Calculated properties

formula & symmetry & method & mean electronic dielectric constant ε_∞ \\
\hline
B4N3P & P-43m, No. 215 & GGA-PBE & 6.098 \\